tetragonal PbICl [#129]; r2SCAN+rVV10; E_form: -1.09 eV atom⁻¹
trigonal CaIn₃P₃ [#156]; DFT (r2SCAN); shear modulus of elasticity: 37 GPa; elastic modulus: 93 GPa